First-principles data

| Compound | Space group | System | Functional | Remark | Result | experiment |
|---|---|---|---|---|---|---|
| CsCl-type RbBr | Pm-3m | - | HSE06 | - | calculated band gap 5.40 eV | RbBr (rocksalt, Fm-3m): band gap = 7.4 eV |
| WMoN2 | P63/mmc | (11-20) surface, 7.0 Å film | PBE | - | density of states within about 0.2 eV of the Fermi level 0.563 states/eV per atom | - |
| intermetallic Tl$_{3}$GaAl$_{4}$ | R$\bar{3}$m, no. 166 | - | PBE | - | calculated band gap 0.00 eV | - |
| GaInSSe | R3m, no. 160 | - | PBE+D3(BJ) | - | bulk modulus 31 GPa | - |
| lead tin oxide (PbSn$_{3}$O$_{8}$) | Cmmm, no. 65 | (010) facet, film 10.3 angstroms in thickness | PBE+D3(BJ) | - | electron affinity 6.84 eV | - |
| TiGeO$_{4}$(010) surface | Cmmm, no. 65 | film 16.1 angstroms in thickness | LDA+U | - | ionization potential 7.76 eV | - |
| Ga2AlInAsSb3 | Cm | - | PBEsol | - | mean distance from Al to its 4 nearest neighbours 2.620 Å; mean distance from In to its 4 nearest neighbours 2.731 Å | - |
| MgNiCr2O8 | C2/m | - | PBEsol | - | energy of formation -1.84 eV per atom | - |
| Sn$_{3}$GeHf$_{2}$N$_{8}$ | Pm, no. 6 | - | PET-OMat-S (machine-learned potential) | - | volume 16.3 Å³ per atom | - |
| nickel hydride (NiH) | Fm$\bar{3}$m, no. 225 | (001) facet, film 11.2 angstroms in thickness | PBE | doubtful | density of states within about 0.2 eV of the Fermi level 0.494 states/eV per atom | - |
| cubic GaP(110) surface | - | film 5.8 angstroms in thickness | PBE+D3 | - | electron affinity 4.99 eV | electron affinity = 3.45 eV (single crystal, (110) face, cleaved surface, approximate preliminary value, photoemission) |
| lanthanum telluride (LaTe$_{3}$) | - | isolated sheet | PBE | - | work function 5.00 eV | - |